First-principles data

We ran PET-MAD-S 1.6 (machine-learned potential) on tetragonal magnesium cadmium zinc telluride (Mg2Cd2ZnTe5) [I-4m2] and found that its average volume per atom is 33.2 A^3/atom.
We ran r²SCAN+D3(BJ) on WMo2S5Te [P3m1] and found that its lowest zone-center optical phonon frequency (negative if imaginary) is 22.55 cm^-1.
When cubic Mg-Ti-Au-Pt compound MgTiAuPt [F-43m] is calculated with DFT (r2SCAN), the formation energy per atom is -0.70 eV per atom.
When Z phase (CrTaN) is calculated with hybrid DFT (HSE06) (remark: without LO-TO splitting), the ω_max(Γ) is 611 cm^-1.